{"formula": "Zr₂Te", "sg": "Cmcm", "case": "+1.5% isotropic strain within the (010) plane", "xc": "rev-vdW-DF2", "density of states N(E) averaged over approximately E_F ± 0.2 eV [states/eV per atom]": 0.755}
{"formula": "EuMg₂La", "sg": "Fm-3m", "xc": "PBEsol", "total magnetic moment per atom [μB per atom]": 1.85}
{"formula": "In₂Ga₃P₄As", "sg": "R3m", "xc": "PET-OMAD-S (machine-learned potential)", "G_H [GPa]": 34.70, "Hill-averaged Young's modulus [GPa]": 89.08, "C11 [GPa]": 118.6, "C12 [GPa]": 44.15, "C13 [GPa]": 38.22, "C33 [GPa]": 139.7}
{"formula": "C₁₄H₁₂CoN₂O₁₀", "sg": "P-1", "case": "under 8 GPa", "xc": "mTASK", "total magnetic moment per atom [μB per atom]": 0.01}
{"formula": "Au₆Al", "sg": "R-3", "xc": "SevenNet-l3i5 (machine-learned potential)", "atomic volume [Å3/atom]": 17.9}
{"formula": "SrCaNb2O6", "sg": "Pmn21", "case": "+1.5% uniaxial strain along [010]", "xc": "WC", "density of states N(E) averaged over approximately E_F ± 0.4 eV [states/eV per atom]": 0.300}
{"formula": "In₅AlP₄As₂", "sg": "P3m1", "case": "biaxially strained by +3% in the (11-20) plane, cell otherwise fixed", "xc": "HSE06", "calculated E_gap [eV]": 0.55}
{"formula": "pyrochlore bismuth tin oxide", "sg": "Fd-3m", "case": "-2% uniaxial deformation along [110]", "xc": "M08-SO", "strong-absorption edge at α = 10 × 10⁴ cm⁻¹ [eV]": 7.103, "reflectance (589 nm) [%]": 11.31, "index of refraction at 589 nm": 2.014, "Im(ñ) at 589 nm": 0.000, "index of refraction at 193 nm": 2.505, "Im(ñ) at 193 nm": 0.000}
{"formula": "Ga2Al4P3Sb3", "sg": "P-4m2", "case": "-1.2% biaxial strain in the (001) plane", "xc": "r2SCAN", "calculated E_gap [eV]": 0.80}
{"formula": "NbVI₆", "sg": "P-31m", "xc": "r2SCAN", "total magnetic moment per atom [μB per atom]": 0.25}
{"formula": "AlB₂N₃", "sg": "C2/m", "xc": "vdW-DF", "atomic volume [Å3/atom]": 11.0}
{"formula": "Sc₂Te", "sg": "P-3m1", "case": "cell parameters taken from Sc₂Se", "xc": "r2SCAN+rVV10", "density of states N(E) averaged over approximately E_F ± 0.2 eV [states/eV per atom]": 0.937}
{"formula": "KNaZn₃O₄", "sg": "Cm", "xc": "r2SCAN", "heat of formation [eV/atom]": -1.61}
{"formula": "Fe5Pt6Ni", "sg": "Cmmm", "xc": "PET-OMat-S (machine-learned potential)", "atomic volume [Å3/atom]": 13.9}
{"formula": "Na₄GaBr₅", "sg": "C2/m", "xc": "HSE06", "average of the 6 shortest interatomic distances from the Br site [Å]": 3.038}
{"formula": "MoNi₃", "sg": "Pmmm", "xc": "HSE06", "polycrystalline longitudinal elastic wave velocity v_l [km s⁻¹]": 6.220, "polycrystalline transverse sound velocity [km s⁻¹]": 3.219, "Debye temperature Θ_D from the average sound velocity [K]": 474.2}
{"formula": "In₂PbZrO₆", "sg": "R3", "case": "cell parameters taken from Sc₂PbZrO₆", "xc": "r2SCAN0", "calculated E_gap [eV]": 4.87}
{"formula": "Ag₂PbSiO₄", "sg": "I-4", "case": "under 12 GPa", "xc": "GW (G0W0 from PBEsol)", "calculated minimum direct band gap [eV]": 2.183}
{"formula": "C₈H₄Cr₂Te₈P₂", "sg": "Cmce", "xc": "r2SCAN", "calculated E_gap [eV]": 0.65}
{"formula": "germanium carbide (GeC)", "sg": "P3m1", "xc": "GW (G0W0 from r2SCAN)", "calculated E_gap [eV]": 2.56}
{"formula": "ZrPtO₄", "sg": "I4₁md", "xc": "HSE06", "calculated minimum direct band gap [eV]": 2.789}
{"formula": "IrNi₅", "sg": "P-62m", "case": "+0.75% isotropic strain within the (0001) plane", "xc": "PBEsol", "remark": "doubtful", "MAE per atom (> 0 for easy axis) [meV per atom]": 0.261, "volumetric magnetocrystalline anisotropy K_mc (positive for easy axis, negative for easy plane) [MJ/m³]": 3.726, "orbital contribution to the magnetic moment of the most magnetic element [μB]": 0.014}
{"formula": "Ca2GeO4", "sg": "I4/mmm", "case": "at 16 GPa", "xc": "GLLB-SC", "hole effective mass (harmonic mean over directions) [m0]": 1.601}
{"formula": "Zr₃Si₅C₈", "sg": "P3m1", "xc": "SCAN", "hole effective mass (harmonic mean over directions) [m0]": 0.393}
{"formula": "La₂Ni₃MnGe₄", "sg": "P-4m2", "xc": "PBEsol", "Debye temperature Θ_D from the average sound velocity [K]": 337.4}
{"formula": "LiCd₂GaS₄", "sg": "I-42m", "xc": "LAK", "remark": "doubtful: it includes the strain energy of another functional's geometry", "heat of formation [eV/atom]": -1.11}
{"formula": "Cu8Sn", "sg": "I4/mmm", "xc": "MS1", "heat of formation [eV/atom]": 0.01}
{"formula": "β-cristobalite SiO2", "sg": "I-42d", "case": "+6.75% shear strain between [100] and [001]", "xc": "CHGNet 0.3.0 (machine-learned potential)", "ΔE vs. the undeformed cell [meV per atom]": 4.700, "shear stress component [GPa]": 1.707}
{"formula": "TiNb₄C₄", "sg": "I4/m", "xc": "PET-MAD-S 1.6 (machine-learned potential)", "G_H [GPa]": 139.5, "Hill-averaged Young's modulus [GPa]": 343.7, "C11 [GPa]": 398.0, "C12 [GPa]": 115.0, "C13 [GPa]": 101.3, "C33 [GPa]": 501.4}
{"formula": "PdAu₃Sn₆", "sg": "P3m1", "case": "-2.4% isotropic strain within the (0001) plane", "xc": "SevenNet-0 (machine-learned potential)", "atomic volume [Å3/atom]": 24.3}
{"formula": "InAl2", "sg": "I4/mmm", "xc": "HSE06", "remark": "doubtful: it relaxed to a cell whose proportions differ from the given one's by over 8%", "heat of formation [eV/atom]": 0.14}
{"formula": "Pb₄ZnSe₅", "sg": "R-3m", "xc": "PET-MAD-S 1.6 (machine-learned potential)", "atomic volume [Å3/atom]": 27.1}